zinc-blende indium phosphide, complex of a Si-on-In substitution and an O-on-P substitution (Si_In–O_P), charge +2, atom: P with 1 Si at 2.30 Å and 3 In at 2.60 to 2.61 Å, 2.3 Å from the defect
functional: DFT (r2SCAN)
Bader charge of P (ground state): -1.04 e
change in the Bader charge of P (from the perfect crystal): -0.22 e

interfacial Cl in the Ir(111)/N-TaN(0001) coincidence interface (N-terminated TaN, WC structure type), one solute atom per 1.02 nm², matched at 16:13 surface cells, rotated by 13.9°, TaN strained by 2.7% and 2.7%
functional: DFT (r2SCAN)
remark: this method missed its lab check; an idealized interface, with no sites tried inside the TaN; the fracture surfaces are metastable; the host has moments that may be an artifact
Rice-Wang change in the work of separation per solute atom (negative if embrittling) (solute on the TaN fracture surface): -4.30 eV
change in the work of separation per area (solute on the TaN fracture surface): -0.67 J/m²

orthorhombic dimolybdenum carbide (Pbcn), F trapped at a vacancy of C
functional: DFT (r2SCAN)
remark: not checked against measurements
log10 of the vacancies per host atom needed to trap half of the F (100 °C): -9.4
log10 of the vacancies per host atom needed to trap half of the F (400 °C): -5.1
log10 of the vacancies per host atom needed to trap half of the F (800 °C): -3.0

H adatom on Si-terminated tetragonal MoSi2(112) at a (CH3)3CN precoverage of 2.4 nm⁻², 1.65 nm² cell
functional: rev-vdW-DF2
net Bader charge on the adsorbate: -0.64 e
work function change on adsorption: 0.02 eV
highest harmonic wavenumber of the adsorbate: 1962 cm-1

borosilicate glass with an atomic ratio B:Si = 4:15 (modeled as Si30B8O72), reaction Si-O + HCl → Si-Cl + H-O of one molecule with one Si-O bond, at one 1.62 Å bond picked as typical, with the attacked Si bonded to 4 O, and the leaving O to 2 Si at an angle of 151° to the bond
functional: rev-vdW-DF2 on r²SCAN+rVV10 geometries
remark: not checked against measurements; the glass is a bond-switching model
energy of the molecule beside the bond before it reacts (relative to the free gas and the empty glass): -0.43 eV

Mn in fcc Cu (at the Σ7 (321)[-111] STGB), substituting for Cu, 4.18 solute atoms per nm²
functional: r²SCAN + Landauer transport
remark: this method missed its lab check on pure metals' clean boundaries; the solute changed the boundary's structure; the functionals differ widely on the added resistance; what a magnetic solute adds depends strongly on the functional; may not be converged
specific resistance added to the clean boundary's: 0.049 fΩ m²
specific resistance: 0.206 fΩ m²
mean electron reflection probability: 19.1 %
Landauer conductance per area: 0.9261 ×10¹⁵ S/m²

zinc-blende Si0.5Ge0.5, Ag-on-Si substitution (Ag_Si), an ordered alloy, net spin 2 μB at charge +1 and 1 μB at charge 0
functional: DFT (r2SCAN)
remark: the spin is unsure; such values missed their lab check
emission width at 0 K (electron capture at charge +1): 0.03 eV

aqueous Al(OH)2(H2O)-NHAl(OH)2(H2O) + H3PO4 reaction (Al–N cleavage, AlN cluster model), 3 further explicit waters, etchant at 1 mol/L, a path on which the metal first binds the new group
functional: ωB97M-V/SMD//B3LYP-D4
remark: this method missed its lab check; includes the metal's uptake of water; the metal may hold too few waters; forms with a further bridge, which can be much lower, were left out
electronic energy of the reactant complex relative to the separated reactants: -126.3 kJ/mol
electronic energy of the first transition state relative to the separated reactants (Al-O forms): -106.6 kJ/mol
electronic energy of the product complex relative to the separated reactants: -198.6 kJ/mol

corundum (alumina), complex of a Ca-on-Al substitution and a Ca-on-Al substitution (Ca_Al–Ca_Al), charge -1, spin 1/2, about C1 symmetry, nucleus: Al with 6 O at 1.84 to 1.99 Å, 1.85 Å from the atom with the most spin
functional: DD-PBE0 on HSE06 geometries
remark: the isotropic part lacks core polarization
isotropic ²⁷Al hyperfine coupling a: -12.6 MHz
axial ²⁷Al hyperfine coupling b (A∥ = a + 2b): 1.00 MHz

amorphous In-Ga-Zn oxide (In:Ga:Zn = 1:4:1), O atom (bonded to 1 Ga and 2 Zn; 3.99 Å from the defect) at interstitial H (charge +1; as a hydroxyl; nearest metals Ga at 2.3 Å, In at 2.8 Å, Ga at 3.0 Å, Zn at 3.1 Å and Ga at 3.2 Å)
functional: LAK on r²SCAN geometries
remark: such values missed their lab check; a learned potential made the glass; includes a lasting rearrangement of the glass
quadrupole coupling C_Q of ¹⁷O: 3.93 MHz

4H-silicon carbide (P6_3mc), complex of a missing C atom and a Ga-on-Si substitution (v_C–Ga_Si), 4H polytype, charge -1, on the C site with 4 Si at 1.89 Å and the Si site with 4 C at 1.89 to 1.90 Å
functional: DFT (r2SCAN)
remark: the vacancy's electrons may be shared out unevenly
Bader charge of Si (one atom 2.2 Å from the defect's centre): 1.80 e
Bader charge of Si (one atom 2.3 Å from the defect's centre): 1.94 e
Bader charge of Si (one atom 2.4 Å from the defect's centre): 1.95 e
Bader charge of C (mean over 3 atoms 2.5 Å from the defect's centre): -2.53 e
Bader charge of Si (one atom 2.9 Å from the defect's centre): 2.78 e
Bader charge of C (mean over 2 atoms 3.1 Å from the defect's centre): -2.67 e

the gas-phase reaction Fe(iPr-amd)2 + NH3 → Fe(NH2)(iPr-amd) + HiPr-amd, iPr-amd: N,N'-diisopropylacetamidinato
functional: transition-state theory on ωB97M-V//PBE0-D3(BJ)
remark: not checked against measurements; the saddle lies below the separated products; the reactants first form a complex; the barrier from the reactants' complex may be much higher
log10 of the rate per molecule in s⁻¹ under 100 Pa of the co-reactant (200 °C): 1.2
log10 of the rate per molecule in s⁻¹ under 100 Pa of the co-reactant (300 °C): 2.9
log10 of the rate per molecule in s⁻¹ under 100 Pa of the co-reactant (400 °C): 2.8

Mo3Si (Pm-3n), Ca migration by the vacancy mechanism, on Mo's site, paired with a vacancy of Mo
functional: DFT (r2SCAN)
Bader charge of Ca (at the transition state): 1.06 e
magnetic moment of Ca (at the transition state): 0 μB
relaxation volume (at the transition state): 5.7 Å³
shortest Ca-Mo distance (at the transition state): 2.51 Å
shortest Ca-Si distance (at the transition state): 2.77 Å

hexagonal tungsten carbide (P-6m2), Ga diffusion by exchange with a vacancy, on W's site, paired with a vacancy of W
functional: RPBE on r²SCAN geometries
remark: the same calculation in r2SCAN missed its lab check
activation energy of diffusion at a fixed vacancy concentration: 2.53 eV

amorphous In-Ga-Zn oxide (In:Ga:Zn = 2:3:1), O atom (bonded to 2 In and 1 Zn; 3.78 Å from the defect) at interstitial H (charge -1; as a hydroxyl; nearest metals Zn at 2.3 Å, Ga at 2.5 Å, In at 2.7 Å, In at 3.0 Å and Ga at 3.1 Å)
functional: HSE06 on r²SCAN geometries
remark: such values missed their lab check; a learned potential made the glass; it may ionize in a larger cell; metals trap two of the electrons, and in HSE06 such forms are almost never as stable as charge +1; includes a lasting rearrangement of the glass
quadrupole coupling C_Q of ¹⁷O: 4.67 MHz

C54 TiSi2(001)/N-terminated TiN(111) coincidence interface containing interstitial C, one solute atom per 1.38 nm², matched at 7:19 surface cells, rotated by 4.2°, TiN strained by -3.1% and -3.6%, with a the shortest axis and c the longest
functional: DFT (PBEsol)
remark: the same calculation in r2SCAN missed its lab check; an idealized interface, with no sites tried inside the TiN; may depend strongly on the coverage; the conductor would break within itself first; the fracture surfaces are metastable
Rice-Wang change in the work of separation per solute atom (negative if embrittling) (solute on the TiN fracture surface): -1.41 eV